Calculated properties

Task: estimate the LDA result for an iodine-on-tellurium substitution (next to 3 Cu and 1 Sn) in Cu2SnTe3 in Cm (site fraction 1/15).
Answer: DOS near EF (about ±0.4 eV) 0.286 states/eV per atom

Task: estimate the PET-MAD-S 1.6 (machine-learned potential) result for a neutral vacant barium site (11-fold site) in AgBa2 in P31m (barium-rich, 27 atoms/cell).
Answer: formation energy 1.04 eV

Q: What does SevenNet-l3i5+D3(BJ) (machine-learned potential) give for Cd5S2SeTe2 in Cm?
A: The bulk modulus is 47 GPa.

Task: estimate the r2SCAN result for AgCu8(0001) in R-3 (12.5-Å-thick slab).
Answer: work function 4.74 eV

Task: estimate the HSE06 result for a neutral vacant zinc site (site 2 of 5) in MgO6Zn5 in Pm (24 atoms/cell).
Answer: calculated widest band gap in the vicinity of the Fermi level 1.847 eV, calculated E_gap (HOMO-LUMO) 0.223 eV, total spin moment ms of the cell 2 μB and maximum local spin moment 0.539 μB

Q: What does r2SCAN give for a neutral vacant sodium site (site 1 of 4) in Na4O4Ti in P-1 (vs. pure elements, 36 atoms/cell)?
A: The formation energy is 4.31 eV.

Q: What does PET-OMat-S (machine-learned potential) give for Au2PdSn4 in C2/m?
A: The cell volume per atom is 23.9 Å3/atom.

Task: estimate the SevenNet-0 (machine-learned potential) result for GeHfO8Si2 in Cmm2.
Answer: bulk modulus 240 GPa